Computed values

At the r2SCAN+U level, a Ba5Co5O14(100) slab (space group C2, #5) (top layer Ba2CoO2, then O) shows a change in distance of the outermost O atoms from the slab midplane on relaxation of -0.14 angstrom and a change in distance of the outermost Co atoms from the slab midplane on relaxation of -0.34 angstrom.
At the r2SCAN with HSE06 band edges level, interstitial Na in Na2HgO2 (space group I4/mmm) (in the growth that favours it most) (remark: further charges may be stable) shows a defect formation energy E^f for a mid-gap Fermi level of 0.98 eV.